Simulation summary

crystal  system  functional  remark  O 1s binding energy (referenced to the vacuum level of the adsorbate-free surface, calibrated to one measured line) [eV]  XPS chemical shift of O 1s from the substrate component [eV]
low-cristobalite SiO₂ (101) facet terminated by single silanols at 4.9/nm²  surface O atom (bonded to H and Si, and to In of the adsorbate; level with the adsorbate-free surface's top heavy atom) beside the adsorbed product of the step O-InEt2* + O3 → O-InEt(OOOEt)* (earlier: InEt3 binds at O-H and loses Et as C2H6), coverage 0.61 × 10¹⁴ cm⁻²  HSE06 ΔSCF on r²SCAN+rVV10 geometries  its lab check passed, but had no case like this; the product may have lower forms  539.29  1.34